We ran RPBE//rev-vdW-DF2 on the reaction H2O2* → OOH* + H* on Rh(111) precovered with 3.0 PF3 per nm² (1.01 nm² cell) (remark: only an estimate, as no saddle converged; further bonds break past the saddle) and found that its activation energy from the adsorbed reactant is 0.72 eV.
We ran ωB97M-V//ωB97X-D3(BJ) on the pre-reactive complex for the protonolysis reaction ScCl2F + HF → ScClF2 + HCl in the gas phase (singlet spin state) (remark: not checked against measurements) and found that its ΔH_298 with respect to the isolated reactants is -76.7 kJ mol⁻¹.
We ran HSE on P on Y's site in YAG (Y3Al5O12) (Ia-3d) (with the pure elements as reservoirs) (remark: a hybrid suits this metal reservoir poorly; not checked against measurements) and found that its E_form at the VBM (q = -2) is 18.37 eV.
We ran r2SCAN on HSE06 geometries on a pair made of substitutional Au and an interstitial vanadium atom in diamond cubic Si (charge +1, spin 1/2, about C2v symmetry, nucleus: Si with 4 Si at 2.34 to 2.36 Å, 4.81 Å from the atom with the most spin, mean of 2 alike) (remark: the ground state is unsure; may be spin-contaminated; the isotropic part lacks core polarization) and found that its ²⁹Si isotropic hyperfine coupling constant is -26.9 MHz and its anisotropic ²⁹Si hyperfine constant b (A∥ = a + 2b) is -1.97 MHz.
We ran HSE06 ΔSCF on r2SCAN+rVV10 geometries on a surface Al atom (bonded to 3 N, and to C of the adsorbate; 1.8 Å below the adsorbate-free surface's top heavy atom) beside reacted GaMe3 (split into C2H6Ga (on Al and F) and CH3 (on Al)) on AlN(0001) with 3/4 ML of F (1 ML = one per top-layer Al atom) (coverage 1.00 × 10¹⁴ cm⁻²) (remark: its lab check passed, but had no case like this; the slab has an unscreened polarization field; the slab's own field lowers the top's lines by roughly 0.55 eV against the substrate's; other products may be lower) and found that its EB(Al 2p3/2) − EB(substrate Al 2p3/2) is 0.50 eV.
When isolated Ru_ad on Pt(111) with a 1/4 ML Cl adlayer is calculated with GGA-PBEsol (remark: not checked against measurements; a lower site may have been missed; the adatom is metastable, as it's lower once it enters or rearranges the surface; it may sink or react before it hops; it has partly or wholly broken a bond of the surface; functionals disagree on its spin; the clean slab's structure differs between functionals; the added element's arrangement is assumed), the adatom migration barrier for hopping in the most favorable direction is 0.456 eV.
We ran r²SCAN on Cd on Ga's site next to a vacancy of Ga in wurtzite GaN (P63mc) (net spin 3 μB at charge -1 and 2 μB at charge -2) (remark: the spin is unsure; the pair isn't bound at some charges; this method missed its lab check) and found that its trap level Et − Ev (−/2−) is 1.25 eV and its trap depth Ec − Et (−/2−) is 1.11 eV.
We ran HSE on Ru on Ti's site in rutile TiO2 (P42/mnm) (charge 0, spin 1, about D2h symmetry, nucleus: Ti with 6 O at 1.91 to 1.99 Å, 3.59 Å from the atom with the most spin, mean of 4 alike) and found that its ∫(ρ↑ − ρ↓) dV over the atom's Voronoi cell is 0.009 electrons, its integrated p spin density inside the atomic PAW sphere is 0.001 electrons and its d-orbital spin population in the atom's PAW sphere is 0.008 electrons.
We ran ωB97M-V with measured sublimation enthalpies and rev-vdW-DF2's formation energy of the solid on the reaction Ti(CH3)2Cp2(g) + 31/3 SiH2Cl2(g) → TiSi2(s) + 25/3 SiCl2(g) + 6 C2H4(g) + 13/3 H2(g) + 4 HCl(g) (remark: this method missed its lab check) and found that its enthalpy of reaction at 298 K is 15.53 eV.
When an O atom (bonded to 3 In and 1 Zn; 2.90 Å from the defect) at an O vacancy (charge 0; the missing O was bonded to 3 In; nearest metals In at 1.7 Å, In at 2.3 Å, In at 2.5 Å, In at 3.0 Å and In at 3.2 Å) in a-InZnO (In:Zn = 2:1) is calculated with r²SCAN (remark: not checked against measurements; a learned potential made the glass; the structure isn't a minimum in HSE06; with the core hole its sign may differ), the initial-state chemical shift of the O 1s binding energy from its mean in the defect-free film is 0.57 eV and the O 1s binding energy shift in the initial-state approximation, relative to the same atom without the defect is 0.29 eV.
We ran HSE on a Pb dopant on a Mo site in 2H-MoTe2 (P63/mmc, No. 194) and found that its shortest Pb–Te bond length, q = +1 is 2.93 angstrom, its off-center displacement of Pb (charge state +1) is 0.11 angstrom, its shortest Pb–Te bond length, q = 0 is 2.91 angstrom, its off-center displacement of Pb (charge state 0) is 0.13 angstrom, its shortest Pb–Te bond length, q = -1 is 2.91 angstrom and its off-center displacement of Pb (charge state -1) is 0.17 angstrom.
We ran B3LYP-D4/C-PCM on NH3-promoted aqueous Ge-Ge hydrolysis in germanium modeled as the Ge(OH)3-GeH3 cluster (explicit solvation by 3 further H2O, 1 mol dm⁻³ etchant, by an associative mechanism) (remark: this method missed its lab check; ωB97M-V's barriers for Ge and SiGe are far above those from measured etch rates) and found that its ΔG(lower → upper point) at T = 25 °C using the barrier-determining pair from ωB97M-V is 112.0 kJ mol⁻¹.
We ran HISS on Bi on B's site in cubic BAs (F-43m) (net spin 1 μB at charge +1 and 0 μB at charge 0) (remark: such values missed their lab check) and found that its FWHM at 0 K of the luminescence from hole capture by a centre of charge 0 is 0.13 eV.
We ran RPBE on rescaled r2SCAN geometries on a freestanding (10-10) thin film (t = 0.37 nm) of TaSi2 (P6222, No. 180) (5 atomic planes, both surfaces truncated at the Si plane 0.66 Å above the next Si plane) (remark: this method missed its lab check on elements' work functions) and found that its work function is 4.46 eV.
When substitutional Ti in cubic diamond (C) (charge +1, spin 1/2, about C1 symmetry, nucleus: C with 4 C at 1.53 to 1.55 Å, 3.63 Å from the atom with the most spin) is calculated with r2SCAN on HSE06 geometries (remark: in a test radical the isotropic part was over 25% off the all-electron value), the isotropic ¹³C hyperfine coupling constant is 4.55 MHz and the b(¹³C) (where A∥ = a + 2b) is 1.97 MHz.
We ran rev-vdW-DF2 on the band of the Ru-C stretch of CH bonded to two C and Ru (mixed with the skeletal bend at CH bonded to two C and Ru; one mode per cell) at the reacting site after the step C5H5* → C5H4* + H* (earlier: Cp is adsorbed alone) on clean (0001) surface of ruthenium (cell covering 1.0 square nanometres) (remark: the product may have lower forms) and found that its mean internuclear distance r of the bonds taking part in the stretch is 2.110 angstrom.